Calculated properties

According to r²SCAN, RuPd5Pt3 (space group Imm2) (remark: doubtful: the cells may be in different spin or electronic states, so their differences needn't come from the stated change) has a mean NN distance of 2.724 Å, an a of 3.910 Å, a unit cell dimension b of 8.268 Å, a cell length c of 8.302 Å, an average nearest-neighbor distance around Pt (CN = 12) of 2.763 Å and an average nearest-neighbor distance around Pd (CN = 12) of 2.768 Å.
According to PBEsol, the (100) surface of SrCuMnGe2 (space group I-4m2) (4.2 Å film) has a mean NN distance of 2.544 Å, a vertical distance between the film's topmost and bottommost nuclei of 2.945 Å and a min. internuclear distance of 2.394 Å.
At the r²SCAN level, the (1 0 0) Sc3AsTe surface (space group P2_1/m) (19.2 Å slab) shows a mean NN distance of 2.785 Å, a vertical distance between the film's topmost and bottommost nuclei of 18.31 Å and a min. internuclear distance of 2.672 Å.
According to r²SCAN, the (0 1 0) Y3RhNi surface (space group P2_1/m) (7.9 Å slab) has a mean NN distance of 2.646 Å, a vertical distance between the film's topmost and bottommost nuclei of 6.928 Å and a min. internuclear distance of 2.271 Å.
At the r²SCAN level, the (1 0 0) Mg3Pt7 surface (space group C2/m) (6.9 Å slab) shows a mean NN distance of 2.661 Å, a vertical distance between the film's topmost and bottommost nuclei of 5.465 Å and a min. internuclear distance of 2.590 Å.
According to HSE06, the (010) surface of Mg2Zn3S4Se (space group Cm) (3.9 Å film) has a mean NN distance of 2.294 Å, a vertical distance between the film's topmost and bottommost nuclei of 3.137 Å and a min. internuclear distance of 2.251 Å.
According to r²SCAN, the (1 1 0) LiTaCoAl surface (space group F-43m) (8.3 Å slab) has a mean NN distance of 2.461 Å, a vertical distance between the film's topmost and bottommost nuclei of 8.951 Å and a min. internuclear distance of 2.358 Å.
At the PBEsol level, the (1 1 0) Fe5Al4Si surface (space group P4/mmm) (6.0 Å slab) shows a mean NN distance of 2.408 Å, a vertical distance between the film's topmost and bottommost nuclei of 4.272 Å and a min. internuclear distance of 2.311 Å.
According to r²SCAN, the (110) surface of NbRhAu (space group I4mm) (11.9 Å film) has a mean NN distance of 2.612 Å, a vertical distance between the film's topmost and bottommost nuclei of 9.833 Å and a min. internuclear distance of 2.486 Å.
At the r²SCAN level, the (110) surface of Sc4TiIn5 (space group P4/mmm) (4.4 Å film) shows a mean NN distance of 3.020 Å, a vertical distance between the film's topmost and bottommost nuclei of 2.372 Å and a min. internuclear distance of 2.798 Å.
According to r²SCAN, the (1 0 0) HfZrSn surface (space group P4/nmm) (6.1 Å slab) has a mean NN distance of 2.966 Å, a vertical distance between the film's topmost and bottommost nuclei of 4.329 Å and a min. internuclear distance of 2.884 Å.
At the PBEsol level, the (1 1 0) NaSnF2Cl surface (space group P2_1/m) (10.0 Å slab) shows a mean NN distance of 2.254 Å, a vertical distance between the film's topmost and bottommost nuclei of 10.61 Å and a min. internuclear distance of 2.058 Å.
At the HSE06 level, the (010) surface of Ba2BiNbO6 (space group C2/m) (6.0 Å film) shows a mean NN distance of 2.081 Å, a vertical distance between the film's topmost and bottommost nuclei of 4.943 Å and a min. internuclear distance of 1.807 Å.
According to r²SCAN, the (11-20) surface of RbTlZn2Sb2 (space group P-3m1) (4.5 Å film) has a mean NN distance of 2.769 Å, a vertical distance between the film's topmost and bottommost nuclei of 3.177 Å and a min. internuclear distance of 2.495 Å.
According to r²SCAN, the (110) surface of MnFe3PtNi3 (space group P4mm) (5.5 Å film) has a mean NN distance of 2.458 Å, a vertical distance between the film's topmost and bottommost nuclei of 4.173 Å and a min. internuclear distance of 2.384 Å.
At the HSE06 level, the (0 1 0) Cs2AgCuO4 surface (space group Amm2) (5.2 Å slab) shows a mean NN distance of 2.098 Å, a vertical distance between the film's topmost and bottommost nuclei of 3.442 Å and a min. internuclear distance of 1.816 Å.
At the r²SCAN level, the (0001) Mg3YCu3 surface (space group P6_3/m) (6.5 Å slab) shows a mean NN distance of 2.649 Å, a vertical distance between the film's topmost and bottommost nuclei of 4.671 Å and a min. internuclear distance of 2.569 Å.
At the r²SCAN level, the (11-20) SrCaSi4 surface (space group P-3m1) (5.9 Å slab) shows a mean NN distance of 2.682 Å, a vertical distance between the film's topmost and bottommost nuclei of 4.659 Å and a min. internuclear distance of 2.347 Å.
According to HSE06, the (1 0 0) InP surface (space group P4_2/mnm) (17.9 Å slab) has a mean NN distance of 2.519 Å, a vertical distance between the film's topmost and bottommost nuclei of 15.79 Å and a min. internuclear distance of 2.457 Å.
According to r²SCAN, the (100) surface of W7Mo5 (space group C2/m) (13.3 Å film) has a mean NN distance of 2.684 Å, a vertical distance between the film's topmost and bottommost nuclei of 11.03 Å and a min. internuclear distance of 2.651 Å.
At the r²SCAN level, the (1 0 1) Pd3CuGa2 surface (space group P4/mmm) (11.7 Å slab) shows a mean NN distance of 2.574 Å, a vertical distance between the film's topmost and bottommost nuclei of 10.53 Å and a min. internuclear distance of 2.461 Å.
According to r²SCAN, the (10-10) surface of Sc6PtTe2 (space group P-62m) (6.7 Å film) has a mean NN distance of 2.803 Å, a vertical distance between the film's topmost and bottommost nuclei of 4.737 Å and a min. internuclear distance of 2.622 Å.
According to r²SCAN, the (11-20) Be2Hf surface (space group P6/mmm) (7.5 Å slab) has a mean NN distance of 2.320 Å, a vertical distance between the film's topmost and bottommost nuclei of 5.580 Å and a min. internuclear distance of 2.150 Å.
At the r²SCAN level, the (1 1 0) anatase HfO2 surface (space group I4_1/amd) (8.4 Å slab) shows a mean NN distance of 1.974 Å, a vertical distance between the film's topmost and bottommost nuclei of 7.304 Å and a min. internuclear distance of 1.923 Å.